Simulation summary

Calculations on a Ce(Ti) center in rutile (titanium dioxide) with DD-RSH-CAM (remark: this charge state isn't settled) yield a distance from the Ce atom to its nearest neighbour, O (charge +2) of 2.06 Å and a displacement of the Ce atom from the lattice site (charge +2) of 0.57 Å.

With r²SCAN, we obtain for a Ce(Hf) center in tetragonal hafnium oxide (remark: this charge state isn't settled) a distance from the Ce atom to its nearest neighbour, O (charge +2) of 2.13 Å, a displacement of the Ce atom from the lattice site (charge +2) of 0.26 Å, a distance from the Ce atom to its nearest neighbour, O (charge -1) of 2.31 Å, a displacement of the Ce atom from the lattice site (charge -1) of 0.02 Å, a distance from the Ce atom to its nearest neighbour, O (charge -4) of 2.35 Å and a displacement of the Ce atom from the lattice site (charge -4) of 0.15 Å.